Calculated properties

Q: What does RPBE//rev-vdW-DF2 give for CH3CCH adsorbed on W(110) (remark: the same calculation in rev-vdW-DF2 missed its lab check)?
A: The adsorption energy (negative if bound) is -3.52 eV and the formation energy (against CH4(g) and H2(g)) is 1.45 eV.

Q: What does r2SCAN+rVV10 give for HCHO on clean Si(100)-p(2×2) with buckled dimers (0.85 intact molecules per nm²) (remark: this method missed its lab check)?
A: The adsorption energy (negative if bound) is -2.68 eV.

Task: estimate the r2SCAN+rVV10 result for atomic H adsorbed on hydroxylated monoclinic HfO2(-111), with 2.3 terminal OH, 2.3 bridging OH and 2.3 H2O per nm² (coverage of 0.76 × 10¹⁴ cm⁻²) (remark: not checked against measurements).
Answer: adsorption energy (negative if bound) -0.60 eV and adsorption energy (against half a free H2 molecule) 1.74 eV

Task: estimate the r2SCAN+rVV10 result for NMe2Pr adsorbed on hydroxylated α-Al2O3(0001), with 15.3 bridging OH per nm² (coverage 0.73 per nm², intact) (remark: not checked against measurements).
Answer: adsorption energy (negative if bound) -0.82 eV